Simulation summary

## CuAg2TaSe4 in P-42m, No. 111
DFT (PBEsol) results
remark: doubtful: the cell and its end members may not have kept one structure
mixing energy relative to Cu3TaSe4 and Ag3TaSe4 in the P-43m structure: -6.718 meV atom⁻¹